Simulation summary

[hybrid DFT (HSE06)] ScInSe2O8 (P-3m1, No. 164): mean electron mass = 0.59 electron masses
[hybrid DFT (HSE06)] BaRh2Sn (P6_3/mmc, No. 194): density of states within about 0.2 eV of the Fermi level = 0.320 states/eV per atom
[r²SCAN+rVV10] Si2H2Cl4 (P2_1/c, No. 14), at 6 GPa (remark: without LO-TO splitting): top optical phonon = 2374 cm⁻¹
[DFT (r2SCAN)] La2YO2 (I4/mmm, No. 139), +3.6% uniaxial strain along [100]: volume = 30 Å³ per atom
[DFT (PBEsol)] Ta8Co3NiAl12 (R-3m, No. 166), at 7.5 GPa: density of states within about 0.4 eV of the Fermi level = 0.711 states/eV per atom
[DFT (PBEsol)] Ba4Zn6AlTlSn8 (I-42m, No. 121) (remark: doubtful): density of states within about 0.4 eV of the Fermi level = 0.260 states/eV per atom
[DFT (PBEsol)] LaPdAs (P-6m2, No. 187): elastic constant C13 = 54.52 GPa, elastic constant C33 = 137.6 GPa, elastic constant C44 = 37.71 GPa, Poisson's ratio (Hill average) = 0.316, longitudinal speed of sound in a polycrystal = 4.444 km/s, transverse speed of sound in a polycrystal = 2.304 km/s
[hybrid DFT (HSE06)] CaSnTeO6 (P312, No. 149), +3% uniaxial strain along [1-100]: theoretical smallest direct gap = 4.736 eV, hole mass (harmonic mean over directions) = 3.664 m_e, energy relative to the unstrained cell = 6.773 meV/atom, uniaxial stress, positive in tension = 5.610 GPa
[DFT (PBEsol)] MgBe7S5Se3 (P3m1): hole mass (harmonic mean over directions) = 0.572 m_e, median energy of the optical transitions = 6.779 eV
[DFT (PBEsol)] Ti3Au5 (P4/mmm, No. 123), +2.25% shear strain between [001] and [100] (remark: doubtful: the run may have ended in a false, metastable or unconverged electronic or spin state): net moment = 0.0 μB per atom
[DFT (PBEsol)] Hf4Co2Cu (R-3m, No. 166), +1.2% uniaxial strain along [0001]: density of states within about 0.2 eV of the Fermi level = 1.007 states/eV per atom, energy relative to the unstrained cell = 0.612 meV/atom, uniaxial stress, positive in tension = 1.063 GPa
[DFT (PBEsol)] CsAuHgO2 (Cmme, No. 67): energy of formation = -0.6 eV per atom